First-principles data

Q: What does r2SCAN+rVV10 give for a cubic aluminum(111)/cubic ThRh3(111) junction, fit 2?
A: The work per unit area to separate the interface into two free surfaces is 4.23 J m⁻², the minimum interfacial distance is 2.48 Å and the contact potential is 0.244 eV.

Task: estimate the r2SCAN+rVV10 result for Pm-3m TmIn3(111) on R-3m NiBr2(0001) (remark: this method failed a lab check: work of separation).
Answer: work per unit area to separate the interface into two free surfaces 0.496 J m⁻²

Task: estimate the r²SCAN result for Heusler Pd2HfAl (space group Fm-3m).
Answer: ρ 10.67 g/cm^3, signed distance to the hull of all other phases (positive above) -2 meV atom⁻¹, crystal binding energy relative to isolated atoms 5.37 eV atom⁻¹ and N(E_F) 0.55 per eV per atom

Task: estimate the r2SCAN+rVV10 with HSE06 band edges result for P42/nmc HgI2(001) on Fd-3m Si(100).
Answer: VBO (HgI2 − Si) -0.812 eV and CBO (HgI2 − Si) -0.158 eV